{"compound": "alpha-Al2O3", "space_group": "R-3c", "system": "F_O–Ca_Al center, charge +2, spin 1, about C1 symmetry, nucleus: Al with 6 O at 1.80 to 2.15 Å, 2.15 Å from the atom with the most spin", "method": "HSE06 hybrid DFT", "remark": "the isotropic part lacks core polarization", "smallest-magnitude principal value of the ²⁷Al hyperfine tensor [MHz]": -11.7, "intermediate-magnitude principal component of A(²⁷Al) [MHz]": -12.4, "largest-magnitude principal component of A(²⁷Al) [MHz]": -12.7}
{"compound": "wurtzite AlN", "system": "Ti_Al–Hf_Al center, charge 0, spin 1, about C1 symmetry, nucleus: Al with 4 N at 1.85 to 1.90 Å, 3.15 Å from the atom with the most spin", "method": "HSE06 hybrid DFT", "remark": "the isotropic part lacks core polarization", "smallest-magnitude principal value of the ²⁷Al hyperfine tensor [MHz]": 18.5, "intermediate-magnitude principal component of A(²⁷Al) [MHz]": 18.8, "largest-magnitude principal component of A(²⁷Al) [MHz]": 22.2}